CuGa4AlTe8 (space group P-42m); PET-OMat-S (machine-learned potential) (remark: without LO-TO splitting); ω_max(Γ): 302 cm⁻¹
MgZrCoIn (space group F-43m, No. 216); optB86b-vdW (remark: without LO-TO splitting); ω_max(Γ): 310 cm⁻¹
Pb5Zn2Se3Te4 (space group Imm2, No. 44); PET-MAD-S 1.6 (machine-learned potential) (remark: without LO-TO splitting); ω_max(Γ): 199 cm⁻¹
Sr2Au6In (space group Fm-3m); PET-MAD-S 1.6 (machine-learned potential) (remark: without LO-TO splitting); ω_max(Γ): 164 cm⁻¹
Ca2Si3O8 (space group C2/m, No. 12); MACE-MPA-0 (machine-learned potential) (remark: without LO-TO splitting); ω_max(Γ): 775 cm⁻¹
MgPd2Ag (space group P4/mmm, No. 123); DFT-PBEsol (remark: without LO-TO splitting); ω_max(Γ): 251 cm⁻¹
GdAuOS (space group Cmme); SevenNet-0 (machine-learned potential) (remark: without LO-TO splitting); ω_max(Γ): 452 cm⁻¹
YAlB2O6 (space group R-3); DFT-PBEsol (remark: without LO-TO splitting); ω_max(Γ): 1245 cm⁻¹